r²SCAN gives a Ga atom (bonded to 4 O; 3.88 Å from the defect) at an O vacancy (charge 0; the missing O was bonded to 1 Ga and 2 Zn; nearest metals Zn at 1.4 Å, Ga at 1.7 Å, Zn at 1.9 Å, Ga at 3.1 Å and Ga at 3.4 Å) in a-GaZnO (Ga:Zn = 1:1) (remark: such values missed their lab check; a learned potential made the glass) a ⁷¹Ga quadrupolar coupling constant C_Q of 14.0 MHz and a η (EFG) of 0.66.

ωB97X-D3(BJ) predicts that the transition state of the gas-phase ligand exchange MoH2Cp2 + SiCl4 → MoHCp2Cl + SiHCl3 (singlet PES) has a breaking molybdenum–hydrogen bond distance of 2.22 Å, a MBO(Mo–H) for the breaking bond of 0.20, a breaking silicon–chlorine bond distance of 2.35 Å, a MBO(Si–Cl) for the breaking bond of 0.67, an incipient Mo–Cl bond distance of 3.05 Å and a Mayer bond order of the incipient Mo···Cl bond of 0.33.

HSE06-D3(BJ)//r2SCAN+rVV10 gives a neutral Si atom on Ga's site in clean GaAs(110), strained by −3.0% in its plane (1.27 nm² cell) (remark: r2SCAN+rVV10 missed its lab check; its electronic state is in doubt) a 6th-to-2nd-layer segregation energy, negative when segregation is favoured of -0.53 eV and an energy change on moving the atom from the sixth to the fourth layer of -0.26 eV.

TASK on r2SCAN geometries gives cubic BN (F-43m) with S on 1.56% of the N sites (1.3×10²¹ cm⁻³) (periodic array of neutral dopants, at the undoped r2SCAN lattice, no spin-orbit coupling) (remark: the same calculation in HSE06 missed its lab check) an E_F relative to the VB edge of 5.754 eV, an electron optical effective mass of 0.408 m_e and a ħω_p of 2.12 eV.

r²SCAN gives cubic SrTiO3 (Pm-3m) with Ta on 6.25% of the Ti sites (1.0×10²¹ cm⁻³) (periodic array of neutral dopants, at the undoped r2SCAN lattice, site symmetry m-3m) (remark: not checked against measurements; forms that distort the whole host were lower) a mean Ta nearest-neighbour bond length of 1.965 Å, a Ta displacement from the substitutional site of 0.00 Å and an avg. NN bond length of the replaced host atom (undoped) of 1.953 Å.

PBEsol at r2SCAN's lattice gives a Ti_Hf-P_Si pair in zircon-type hafnium silicate (charge -1, Cs symmetry, local vibrational mode: the only one, mainly a stretch of O-P) (remark: its lab check passed, but had no case like this; may lie within the host's longitudinal optical band) a mode frequency (harmonic) of 1126 cm⁻¹.

B3LYP-D4/C-PCM predicts that the first transition state in the aqueous cleavage of the Ge-Ge bond of Ge(OH)3-GeH3 (a cluster model of germanium) by acid hydrolysis with H3O⁺ (3 further explicit waters, etchant at 1 mol/L, associative path; at this point: Ge-O forms and H transfer) has a germanium–germanium separation along the bond to the leaving group of 2.434 Å, an imaginary frequency magnitude of 558 cm⁻¹, a Ge···O distance for the bond being formed of 2.623 Å and an angle between the forming bond and the leaving-group bond of 78 °.

LAK on r2SCAN geometries gives a Ga atom (neighbours O at 1.79, 1.88 and 1.90 Å; nearest metal Ga at 2.96 Å; 2.49 Å from the defect) with the most spin in its sphere at an O vacancy holding one H (charge 0; as H on metal; the missing O was bonded to 4 Ga; nearest metals Ga at 1.9 Å, Ga at 2.1 Å, Ga at 2.5 Å, Ga at 2.5 Å and Ga at 2.6 Å) in a-InGaO (In:Ga = 1:5) (remark: not checked against measurements; a learned potential made the glass; it may ionize in a larger cell; the isotropic part lacks core polarization; this form is never the stable one in HSE06) a ⁶⁹Ga isotropic hyperfine coupling constant of 2574 MHz, a principal value of A(⁶⁹Ga) with the smallest magnitude of 2493 MHz, an intermediate-magnitude principal value of the ⁶⁹Ga hyperfine tensor of 2496 MHz and a ⁶⁹Ga hyperfine principal value (largest in magnitude) of 2733 MHz.

HSE06 on r2SCAN geometries predicts that an O atom (bonded to 4 In; 2.92 Å from the defect) at an O vacancy (charge +2; the missing O was bonded to 3 In; nearest metals In at 2.5 Å, In at 2.6 Å, In at 2.6 Å, In at 3.4 Å and In at 3.4 Å) in a-InZnO (In:Zn = 5:1) (remark: such values missed their lab check; a learned potential made the glass; the sign means little, as η is near 1) has an oxygen-17 quadrupolar coupling C_Q of 3.90 MHz.

BEEF-vdW on rev-vdW-DF2 geometries predicts that an ordered monolayer of the carboxylic acid C13H10O2 (R-COOH → RCOO* + ½ H2, R = biphenyl-4-yl) on pristine (111) facet of Al (4.84 × 10¹⁴ molecules/cm², 2 per cell) (remark: not checked against measurements) has a work function of the bare surface of 4.27 eV.

PBEsol on HSE06 geometries gives N on O's site next to Zn on In's site in bixbyite In2O3 [Ia-3] (charge +2, spin 1, on the In site with 6 O at a mean 2.19 Å, about C1 symmetry, nucleus: O with 1 N at 1.26 Å, 1.26 Å from the atom with the most spin) an a_iso(¹⁷O) of -10.1 MHz, an anisotropic ¹⁷O hyperfine coupling constant b (A∥ = a + 2b) of 24.7 MHz, a ¹⁷O NQCC of -6.92 MHz and a ∫(ρ↑ − ρ↓) dV over the atom's Voronoi cell of 0.570 electrons.

PBEsol ΔSCF on r2SCAN geometries predicts that an O atom (bonded to 2 Zr at 2.13 to 2.23 Å and 2 Hf at 2.16 to 2.23 Å; 2.8 Å from the defect's centre; 4.1 Å into the orthorhombic Hf0.5Zr0.5O2 from the electrode's outer plane that the polarization points towards) at interstitial F (2.5 Å into the orthorhombic Hf0.5Zr0.5O2 from the electrode's outer plane that the polarization points towards) in a stack of orthorhombic Hf0.5Zr0.5O2 film between (001)-oriented tungsten electrodes, with 6.0 extra oxygen atoms per square nanometer (remark: atoms' shifts narrowly missed their lab check; one small model of the interface; the stack has a lower, rebuilt form; includes a wider rearrangement of the stack) has an O 1s BE shift vs. the same atom without the defect of -0.37 eV, an initial-state term of ΔE_B(O 1s) relative to the same atom in the defect-free model of -0.42 eV and a final-state component of the O 1s CLS vs. the same atom in the defect-free cell of 0.05 eV.

PBEsol ΔSCF on r2SCAN+rVV10 geometries predicts that a Br atom (in AlBr; bonded to Al) of the adsorbed product of the step O-H* + O-AlBr2* → (O)2AlBr* + HBr (earlier: AlBr3 monomer binds at O-H and loses Br as HBr) on hydroxylated α-Al2O3(0001) surface with 15.3 bridging OH groups per nm² (at a coverage of 0.73/nm²) (remark: not checked against measurements; the product may have lower forms) has a Br 3d5/2 core-level shift (CLS) from the line of Br bound to Al in gas-phase AlBr3 of -3.17 eV.

HSE06 on r2SCAN geometries gives an O atom (bonded to 3 Ga; 2.73 Å from the defect) at an O vacancy holding two H (charge +2; as one H on metal and a hydroxyl; the missing O was bonded to 2 Ga and 1 Zn; nearest metals Ga at 1.6 Å, Zn at 2.7 Å, Ga at 2.8 Å, Ga at 2.8 Å and Ga at 3.1 Å) in a-In–Ga–Zn–O with cation ratio In:Ga:Zn = 1:2:1 (remark: such values missed their lab check; a learned potential made the glass) an oxygen-17 quadrupolar coupling C_Q of 6.04 MHz.

r2SCAN with HSE06 band edges predicts that Ce on Ge's site in hexagonal GeO2 (remark: not checked against measurements) has a maximum stable charge state, q_max of 2 e and a q_min (lowest stable charge state) of -1 e.

r2SCAN+rVV10//rev-vdW-DF2 predicts that the reaction 26 TiSi(s) + Ti(N(CH3)2)3Cp(g) → 13 TiSi2(s) + 11 TiC(s) + 3 TiN(s) + 23/2 H2(g) (remark: this method missed its lab check, putting depositions too far uphill) has an electronic energy change of the reaction, ΔE of -8.44 eV, a Δ_rG at 200 °C, p_i = 1 bar for every gas of -16.96 eV, a Δ_rG at 300 °C, p_i = 1 bar for every gas of -18.16 eV and a Δ_rG at 400 °C, p_i = 1 bar for every gas of -19.38 eV.

binary-encounter-Bethe (BEB) theory on Hartree-Fock orbitals with an ωB97M-V threshold predicts that gaseous SnCl4(NH3) (name: amminetetrachlorotin) (remark: this method missed its lab check) has a peak total electron-impact ionisation cross-section of 18.3 Å².

PBEsol gives anatase-type TiO2 containing 1 interstitial Li and 1 Ti-site Y for every 16 formula units (lowest-energy configuration found, relaxed to zero stress, space group P1, parent anatase axes with a ≤ b, single domain at 0 K and constant strain) (remark: the same calculation in r2SCAN+rVV10 missed its lab check; the cell is polar, so this may be a frozen ferroelectric's response) a mean static dielectric constant ε_0 of 52.8, an ε_s along a of 61.1, a static dielectric tensor component ε_bb of 68.4 and a static relative permittivity along the c axis of 29.0.

rev-vdW-DF2 predicts that the band of the symmetric N-H stretch of NH2 bonded to Si (one mode per cell) at the reacting site after the step N-H* + Hf(NMe2)4 → N-Hf(NMe2)3* + HNMe2 on β-Si3N4(10-10) with 4.5 NH2/nm² and 4.5 NH/nm² (supercell cross-section 1.3 nm²) (remark: such values missed their lab check in r2SCAN+rVV10; the product may have lower forms) has a harmonic normal-mode frequency of 3411 cm⁻¹.

binary-encounter-Bethe (BEB) theory on G0W0 levels//ωB97X-D3(BJ) predicts that gaseous InF3(C2H4) (name: (ethylene)trifluoroindium) (remark: not checked against measurements) has a total ionisation cross section σ_ion for 15 eV electrons of 0.427 Å², a total ionisation cross section σ_ion for 20 eV electrons of 2.55 Å², a total ionisation cross section σ_ion for 30 eV electrons of 6.30 Å², a total ionisation cross section σ_ion for 50 eV electrons of 10.4 Å², a total ionisation cross section σ_ion for 70 eV electrons of 11.9 Å² and a total ionisation cross section σ_ion for 100 eV electrons of 12.4 Å².

r²SCAN predicts that an O atom (bonded to 2 In and 1 Ga; 3.94 Å from the defect) at an O vacancy (charge +2; the missing O was bonded to 1 In and 2 Ga; nearest metals In at 2.0 Å, Ga at 2.3 Å, Ga at 2.5 Å, Ga at 3.5 Å and Ga at 3.7 Å) in a-In–Ga–Zn–O with cation ratio In:Ga:Zn = 2:3:1 (remark: such values missed their lab check; a learned potential made the glass; includes a lasting rearrangement of the glass; the sign means little, as η is near 1) has an oxygen-17 quadrupolar coupling C_Q of 2.82 MHz and a η (EFG) of 0.94.

HSE06 predicts that Cu replacing In near the interface of an amorphous HfO2 layer on amorphous In3GaZn2O8 (6-coordinated site (all O) in amorphous In3GaZn2O8, 0.6 Å away from interface 2) (remark: one site in one model; this method missed its lab check) has an isotropic Cu-63 hyperfine coupling constant of the atom with the largest spin density, charge state -1 of -340.7 MHz.

G0W0@ωB97X-D3(BJ)//ωB97X-D3(BJ) predicts that gaseous Co(MeCp)H (name: hydrido(methylcyclopentadienyl)cobalt) (remark: not checked against measurements) has an IE of occupied level 1, numbered from the top with degenerate levels merged of 8.2 eV, an IE of occupied level 2, numbered from the top with degenerate levels merged of 8.6 eV, an IE of occupied level 3, numbered from the top with degenerate levels merged of 8.9 eV, an IE of occupied level 4, numbered from the top with degenerate levels merged of 9.3 eV, an IE of occupied level 5, numbered from the top with degenerate levels merged of 9.5 eV and an IE of occupied level 6, numbered from the top with degenerate levels merged of 9.6 eV.

optB88-vdW//rev-vdW-DF2 gives CH3CH(CH3)NCHCH3* → CH3CH(CH3)NCCH3* + H* on the Al-terminated NiAl(100) surface (remark: not checked against measurements) an energy change of the surface reaction, each species adsorbed on its own of -0.19 eV.